DFT results

Formula, System, Theory, Remark, Result
a-InGaO (In:Ga = 1:1), "O atom (neighbours Ga at 1.95 Å (which has 5 O), Ga at 1.96 Å (5 O), In at 2.11 Å (5 O); H at 2.26 Å; 2.26 Å from the defect) at interstitial H (charge 0; as H on metal; nearest metals In at 1.9 Å, Ga at 2.3 Å, In at 2.5 Å, Ga at 2.9 Å and In at 3.1 Å)", HSE06 on r2SCAN geometries, a learned potential made the glass; the structure isn't a minimum in HSE06; this form is never the stable one in HSE06, net s spin on the atom (in its PAW sphere) 0.007 electrons; net p spin on the atom (in its PAW sphere) 0.183 electrons
a-InGaZnO4 at a low density of 4.75 g/cm³, "In atom (neighbours O at 2.04, 2.06, 2.20 and 2.25 Å; nearest metal In at 3.26 Å; 2.31 Å from the defect) with the most spin in its sphere at an O vacancy (charge +1; the missing O was bonded to 3 In; nearest metals In at 2.1 Å, In at 2.3 Å, In at 2.5 Å, Ga at 3.2 Å and Zn at 3.6 Å)", r2SCAN, a learned potential made the glass; it may ionize in a larger cell; this form is never the stable one in HSE06, net s spin on the atom (in its PAW sphere) 0.047 electrons; net p spin on the atom (in its PAW sphere) 0.006 electrons; net d spin on the atom (in its PAW sphere) 0.006 electrons
"amorphous multicomponent oxide with In, Ga and Zn cations in a mole ratio of 2:1:1", "In atom (neighbours O at 2.06, 2.13, 2.14, 2.19 and 2.24 Å; nearest metal Zn at 2.99 Å; 4.34 Å from the defect) at an O vacancy holding two H (charge +1; as two H on metals; the missing O was bonded to 1 In, 1 Ga and 2 Zn; nearest metals In at 1.8 Å, Zn at 2.2 Å, Zn at 2.2 Å, Ga at 2.3 Å and Zn at 3.5 Å)", r2SCAN, a learned potential made the glass; the structure isn't a minimum in HSE06; this form is never the stable one in HSE06, net s spin on the atom (in its PAW sphere) -0.001 electrons; net p spin on the atom (in its PAW sphere) 0.000 electrons; net d spin on the atom (in its PAW sphere) 0.001 electrons
a-InZnO (In:Zn = 5:1), "Zn atom (neighbours O at 1.92, 1.93 and 1.95 Å; nearest metal In at 2.92 Å; 2.06 Å from the defect) at an O vacancy (charge +1; the missing O was bonded to 1 In and 2 Zn; nearest metals In at 1.7 Å, Zn at 2.1 Å, Zn at 2.7 Å, In at 3.6 Å and In at 3.6 Å)", HSE06 on r2SCAN geometries, a learned potential made the glass; this form is never the stable one in HSE06, net s spin on the atom (in its PAW sphere) 0.010 electrons; net p spin on the atom (in its PAW sphere) 0.028 electrons; net d spin on the atom (in its PAW sphere) 0.014 electrons
amorphous Ga2O3, "H atom (neighbours Ga at 1.71 Å (which has 3 O), Ga at 1.74 Å (4 O); nearest O at 2.50 and 2.58 Å) at an O vacancy holding one H (charge 0; as H on metal; the missing O was bonded to 3 Ga; nearest metals Ga at 1.8 Å, Ga at 1.8 Å, Ga at 1.9 Å, Ga at 3.1 Å and Ga at 3.7 Å)", LAK on r2SCAN geometries, a learned potential made the glass; this form is never the stable one in HSE06, net s spin on the atom (in its PAW sphere) 0.000 electrons
"amorphous multicomponent oxide with In, Ga and Zn cations in a mole ratio of 1:3:6", "Zn atom (neighbours O at 1.87, 1.96 and 1.98 Å; nearest metal Ga at 3.02 Å; 1.94 Å from the defect) with the most spin in its sphere at an O vacancy (charge +1; the missing O was bonded to 1 In, 2 Ga and 1 Zn; nearest metals Ga at 1.7 Å, Zn at 1.9 Å, In at 2.5 Å, Ga at 2.7 Å and Ga at 3.0 Å)", LAK on r2SCAN geometries, a learned potential made the glass; it may ionize in a larger cell; this form is never the stable one in HSE06, net s spin on the atom (in its PAW sphere) 0.053 electrons; net p spin on the atom (in its PAW sphere) 0.043 electrons; net d spin on the atom (in its PAW sphere) 0.002 electrons
"amorphous multicomponent oxide with In, Ga and Zn cations in a mole ratio of 1:2:1", "Ga atom (neighbours O at 1.80, 1.82 and 1.86 Å; nearest metal Ga at 2.83 Å; 1.83 Å from the defect) at an O vacancy (charge +1; the missing O was bonded to 3 Ga; nearest metals Ga at 1.8 Å, Ga at 1.8 Å, Ga at 2.4 Å, Ga at 3.3 Å and Zn at 3.4 Å)", LAK on r2SCAN geometries, a learned potential made the glass; this form is never the stable one in HSE06, net s spin on the atom (in its PAW sphere) 0.025 electrons; net p spin on the atom (in its PAW sphere) 0.054 electrons; net d spin on the atom (in its PAW sphere) 0.017 electrons
a-GaZnO (Ga:Zn = 1:1), "Zn atom (neighbours O at 1.97, 1.99, 1.99 and 2.04 Å; nearest metal Ga at 2.77 Å; 5.29 Å from the defect) at an O vacancy (charge +1; the missing O was bonded to 2 Ga and 1 Zn; nearest metals Ga at 1.5 Å, Ga at 2.0 Å, Zn at 2.1 Å, Ga at 3.3 Å and Ga at 3.4 Å)", r2SCAN, a learned potential made the glass; this form is never the stable one in HSE06, net s spin on the atom (in its PAW sphere) 0.003 electrons; net p spin on the atom (in its PAW sphere) 0.002 electrons; net d spin on the atom (in its PAW sphere) 0.001 electrons
"amorphous multicomponent oxide with In, Ga and Zn cations in a mole ratio of 4:1:1", "In atom (neighbours O at 2.13, 2.17, 2.17, 2.22, 2.24 and 2.38 Å; nearest metal Zn at 2.80 Å; 3.72 Å from the defect) at an O vacancy holding one H (charge 0; as H on metal; the missing O was bonded to 3 In and 1 Zn; nearest metals Zn at 1.6 Å, In at 2.1 Å, In at 2.2 Å, In at 3.6 Å and In at 3.6 Å)", HSE06 on r2SCAN geometries, a learned potential made the glass; this form is never the stable one in HSE06, net s spin on the atom (in its PAW sphere) 0.002 electrons; net p spin on the atom (in its PAW sphere) 0.002 electrons; net d spin on the atom (in its PAW sphere) 0.001 electrons
amorphous In2O3, "In atom (neighbours O at 2.04, 2.14, 2.15 and 2.16 Å; nearest metal In at 3.21 Å; 2.18 Å from the defect) at an O vacancy (charge +1; the missing O was bonded to 4 In; nearest metals In at 2.0 Å, In at 2.2 Å, In at 2.3 Å, In at 2.7 Å and In at 3.4 Å)", HSE06 on r2SCAN geometries, a learned potential made the glass; it may ionize in a larger cell; this form is never the stable one in HSE06, net s spin on the atom (in its PAW sphere) 0.033 electrons; net p spin on the atom (in its PAW sphere) 0.025 electrons; net d spin on the atom (in its PAW sphere) 0.008 electrons
a-InGaO (In:Ga = 1:2), "In atom (neighbours O at 2.08, 2.09, 2.23, 2.28, 2.30 and 2.38 Å; nearest metal In at 3.03 Å; 4.56 Å from the defect) at an O vacancy (charge +1; the missing O was bonded to 2 In and 1 Ga; nearest metals Ga at 1.9 Å, In at 2.7 Å, Ga at 3.0 Å, Ga at 3.2 Å and In at 3.2 Å)", r2SCAN, a learned potential made the glass; it may ionize in a larger cell; this form is never the stable one in HSE06, net s spin on the atom (in its PAW sphere) 0.003 electrons; net p spin on the atom (in its PAW sphere) 0.000 electrons; net d spin on the atom (in its PAW sphere) 0.000 electrons
amorphous In-Ga oxide (In:Ga = 3:1), "In atom (neighbours O at 2.11, 2.11, 2.17, 2.17 and 2.24 Å; nearest metal In at 3.09 Å; 2.2 Å from the defect) at an O vacancy (charge +1; the missing O was bonded to 4 In; nearest metals In at 2.0 Å, In at 2.2 Å, In at 2.3 Å, In at 3.0 Å and Ga at 3.2 Å)", HSE06 on r2SCAN geometries, a learned potential made the glass; it may ionize in a larger cell; this form is never the stable one in HSE06, net s spin on the atom (in its PAW sphere) 0.015 electrons; net p spin on the atom (in its PAW sphere) 0.009 electrons; net d spin on the atom (in its PAW sphere) 0.005 electrons
amorphous Ga-Zn oxide (Ga:Zn = 1:2), "O atom (neighbours Ga at 1.86 Å (which has 4 O), Zn at 1.92 Å (4 O), Zn at 2.15 Å (4 O), Zn at 2.27 Å (4 O); 2.61 Å from the defect) at an O vacancy (charge +1; the missing O was bonded to 4 Zn; nearest metals Zn at 1.7 Å, Zn at 2.1 Å, Zn at 2.1 Å, Zn at 2.6 Å and Zn at 3.2 Å)", r2SCAN, a learned potential made the glass; this form is never the stable one in HSE06, net s spin on the atom (in its PAW sphere) 0.010 electrons; net p spin on the atom (in its PAW sphere) 0.035 electrons
a-GaZnO (Ga:Zn = 5:1), "O atom (neighbours Ga at 1.82 Å (which has 4 O), Ga at 1.90 Å (3 O), Ga at 1.95 Å (5 O); 3.29 Å from the defect) at an O vacancy holding one H (charge 0; as H on metal; the missing O was bonded to 2 Ga and 1 Zn; nearest metals Ga at 1.9 Å, Ga at 2.0 Å, Zn at 2.3 Å, Ga at 3.2 Å and Ga at 3.3 Å)", r2SCAN, a learned potential made the glass; it may ionize in a larger cell; this form is never the stable one in HSE06, net s spin on the atom (in its PAW sphere) 0.006 electrons; net p spin on the atom (in its PAW sphere) 0.042 electrons
"amorphous multicomponent oxide with In, Ga and Zn cations in a mole ratio of 1:1:4", "H atom (neighbours Zn at 1.68 Å (which has 3 O), Zn at 1.70 Å (3 O); nearest O at 2.22 and 2.37 Å; H at 2.27 Å) at an O vacancy holding two H (charge +1; as two H on metals; the missing O was bonded to 1 In and 3 Zn; nearest metals Zn at 1.8 Å, Zn at 1.9 Å, Zn at 2.1 Å, In at 2.6 Å and Ga at 3.2 Å)", LAK on r2SCAN geometries, a learned potential made the glass; this form is never the stable one in HSE06, net s spin on the atom (in its PAW sphere) 0.140 electrons
a-InGaO (In:Ga = 2:1), "O atom (neighbours In at 2.10 Å (which has 5 O), In at 2.12 Å (3 O), In at 2.21 Å (5 O), In at 2.37 Å (5 O); 4.89 Å from the defect) at an O vacancy holding one H (charge 0; as H on metal; the missing O was bonded to 2 In and 1 Ga; nearest metals Ga at 1.9 Å, In at 2.2 Å, In at 2.3 Å, In at 3.4 Å and In at 3.5 Å)", HSE06 on r2SCAN geometries, a learned potential made the glass; this form is never the stable one in HSE06, net s spin on the atom (in its PAW sphere) 0.008 electrons; net p spin on the atom (in its PAW sphere) 0.073 electrons